CoBiS2 (C2/m, #12) by PBEsol → B0 97 GPa
Mg2ZnSb2 (P3m1, #156), neutral Mg on the Zn site (MgZn), 45-atom supercell, referenced to the pure elements by HSE06 (remark: doubtful: it includes the strain energy of another functional's geometry) → formation energy E_f -0.65 eV